First-principles data

Formula  System  Method  Remark  Free energy of activation ΔG_act (25 °C, max. rise from reactants or any prior minimum) [kJ mol⁻¹]
aqueous-phase scission of the germanium–oxygen bond in GeH2(SiH3)-OH (a molecular model for SiGe) by the F⁻ ion  with 3 extra explicit water molecules and 1 M etchant, via an associative route other than the lowest route identified  LC-ωPBE-D3(BJ)/SMD//B3LYP-D4  this method missed its lab check; rough, as a constrained structure stands in for a saddle  91.2